DFT results

Within rev-vdW-DF2, the reaction HfH(NH2)(Cp)* → HfH(Cp)* + NH2* on Hf/N-terminated HfN(100) is found to have a dTS(Hf-N), breaking bond of 3.11 angstrom, an abs(ν_imag) at the TS, rigid slab of 213 cm⁻¹, a net Bader charge on the adsorbate in the activated complex of -0.70 e and a change in forward activation energy on including zero-point energy of -0.04 eV.